DFT results

r2SCAN+rVV10 run on Fm-3m Co2FeAl(110) on P31c Si3N4(10-10) finished: minimum atom–atom distance between film and substrate = 1.93 Å, interface dipole (ID) = -1.17 eV
r2SCAN with HSE06 band edges run on TiSi/Ge(110) contact finished: Schottky barrier Φ_n = 0.529 eV, Schottky barrier Φ_p = 0.123 eV